Computed values

Crystal  Symmetry  Method  Result
Y4SbTe2S  P2/m  r2SCAN+rVV10  shortest Y–S distance 2.78 Å; shortest Y–Sb distance 2.97 Å; shortest Y–Te distance 3.05 Å
monoclinic PdNi3Hg3O8  #12  r2SCAN+U  shortest Pd–O distance 2.01 Å; shortest Hg–O distance 2.03 Å; shortest Ni–O distance 2.06 Å
tetragonal AgPt3Ti8  #123  r2SCAN  shortest Ti–Pt distance 2.72 Å; NN Ti–Ti separation 2.77 Å; shortest Ti–Ag distance 2.87 Å
tetragonal Pd3Hf2Sc  #123  r2SCAN  shortest Hf–Pd distance 2.81 Å; shortest Sc–Pd distance 2.93 Å
Cs2GaH5  I4mm  r2SCAN  shortest Ga–H distance 1.61 Å; shortest Cs–H distance 3.04 Å
Mg6Ag2In  Immm  r2SCAN  shortest Mg–Ag distance 2.71 Å; shortest Ag–In distance 2.84 Å; shortest Mg–In distance 3.02 Å
tetragonal SnY5S4  #87  r2SCAN  shortest Y–S distance 2.77 Å; shortest Y–Sn distance 2.85 Å
orthorhombic RhTh  #63  r2SCAN  shortest Th–Rh distance 2.86 Å
orthorhombic ZnPt2CaSr  #44  r2SCAN  shortest Pt–Zn distance 2.60 Å; shortest Sr–Pt distance 3.09 Å; shortest Ca–Pt distance 3.10 Å
tetragonal Hf2Ce2O5S2  #139  r2SCAN  shortest Hf–O distance 1.94 Å; shortest Ce–O distance 2.58 Å; shortest Ce–S distance 2.94 Å
orthorhombic SnAuSe  #62  r2SCAN+rVV10  shortest Au–Sn distance 2.68 Å; shortest Au–Se distance 2.69 Å
monoclinic TiDyO3Cl  #12  r2SCAN  shortest Ti–O distance 1.84 Å; shortest Dy–O distance 2.16 Å; shortest Dy–Cl distance 2.83 Å
C10H8CoN8O2  P-1  r2SCAN+rVV10  shortest C–H distance 1.08 Å; shortest C–N distance 1.16 Å; shortest O–N distance 1.30 Å; shortest Co–N distance 2.01 Å
orthorhombic Sc2YSi4  #71  r2SCAN  NN Si–Si separation 2.33 Å; shortest Sc–Si distance 2.74 Å; shortest Y–Si distance 3.00 Å
hexagonal Pt3Er5  #193  r2SCAN  shortest Er–Pt distance 2.88 Å
BaAs2  P21/c  r2SCAN+rVV10  NN As–As separation 2.41 Å; shortest Ba–As distance 3.25 Å
monoclinic TiTl3Br7  #8  r2SCAN+rVV10  shortest Ti–Br distance 2.49 Å; shortest Tl–Br distance 2.94 Å
hexagonal CoZr6Ge2  #189  r2SCAN  shortest Zr–Co distance 2.58 Å; shortest Zr–Ge distance 2.90 Å
tetragonal Al3Ga4MgCa2  #115  r2SCAN  shortest Ga–Al distance 2.48 Å; shortest Mg–Ga distance 2.67 Å; shortest Ca–Al distance 3.28 Å
tetragonal IrMnLaGe2  #119  r2SCAN  shortest Ir–Ge distance 2.51 Å; shortest Mn–Ge distance 2.51 Å; shortest La–Ge distance 3.22 Å
triclinic AlAuTe2  #2  r2SCAN+rVV10  shortest Al–Te distance 2.68 Å; shortest Au–Al distance 2.69 Å
monoclinic La6PSe5  #12  r2SCAN+rVV10  shortest La–P distance 2.94 Å; shortest La–Se distance 3.04 Å
triclinic C17H11NdO11  #2  r2SCAN+rVV10  shortest H–O distance 0.98 Å; shortest H–C distance 1.08 Å; shortest C–O distance 1.23 Å; NN C–C separation 1.39 Å; shortest Nd–O distance 2.36 Å
Y3ZnSi3  Imm2  r2SCAN  shortest Zn–Si distance 2.34 Å; NN Si–Si separation 2.42 Å; shortest Y–Si distance 2.96 Å
orthorhombic AlGaCoFe  #47  r2SCAN  shortest Co–Ga distance 2.49 Å; shortest Fe–Al distance 2.49 Å
orthorhombic CuTi2N  #63  r2SCAN  shortest Ti–N distance 2.06 Å; NN Cu–Cu separation 2.45 Å
triclinic C15H18N2O4S  #2  r2SCAN+rVV10  shortest H–N distance 1.03 Å; shortest C–H distance 1.08 Å; shortest C–O distance 1.22 Å; shortest C–N distance 1.31 Å; NN C–C separation 1.38 Å; shortest C–S distance 1.74 Å
C10H9Cl2N3O5  P-1  r2SCAN+rVV10  shortest C–Cl distance 1.72 Å
monoclinic C8H5F2N3S  #14  r2SCAN+rVV10  shortest H–N distance 1.01 Å; shortest C–H distance 1.08 Å; shortest C–N distance 1.31 Å; shortest C–F distance 1.35 Å; NN C–C separation 1.38 Å; shortest C–S distance 1.74 Å
monoclinic YCa5  #10  r2SCAN  shortest Ca–Y distance 3.77 Å; NN Ca–Ca separation 3.80 Å
cubic MgSr  #221  r2SCAN  shortest Sr–Mg distance 3.64 Å
KLa(SO4)2·H2O  P3221  r2SCAN  shortest H–O distance 0.97 Å; shortest S–O distance 1.47 Å; shortest La–O distance 2.54 Å; shortest K–O distance 2.57 Å